First-principles data

D019 Ti3Sn (space group #194), Au incorporated on the Sn sublattice, substitution level 1/6; DFT-LDA; density of states within about 0.4 eV of the Fermi level: 1.285 states/eV per atom
orthorhombic Ta5W(010) surface (space group #65), t_film = 13.9 Å; DFT (PBEsol); work function: 4.8 eV